Calculated properties

Calculations on a hexagonal HfCo6Ge6(10-11) slab (#191) (top layer a half-occupied layer of Hf, then Ge) with r2SCAN yield a surface energy γ of 1.7 J m⁻².

With r2SCAN, we obtain for an orthorhombic BaAl4O7(010) slab (#31) (top layer 2 O, then BaAl2) a surface energy γ of 1.4 J m⁻².

Calculations on the (102) surface of MgAl2SiN4 (I-42m) (ending in 2 N over MgAl2Si) with r2SCAN yield a surface energy γ of 2.4 J m⁻².

With r2SCAN, we obtain for a monoclinic ordered Hf0.5Ti0.5O2(010) slab (#13) (top layer 2 O, then Hf) a surface energy γ of 0.8 J m⁻².